Formula	System	Method	Remark	Quadrupole coupling C_Q of ¹⁷O [MHz]
low-density a-InGaZnO₄ (ρ = 4.75 g/cm³)	O atom (bonded to 1 Ga and 2 Zn; 3.24 Å from the defect) at an O vacancy (charge +2; the missing O was bonded to 1 In, 1 Ga and 1 Zn; nearest metals In at 2.4 Å, Zn at 2.5 Å, Ga at 3.0 Å, Ga at 3.4 Å and Zn at 3.8 Å)	LAK on r2SCAN geometries	such values missed their lab check; a learned potential made the glass; includes a lasting rearrangement of the glass	4.61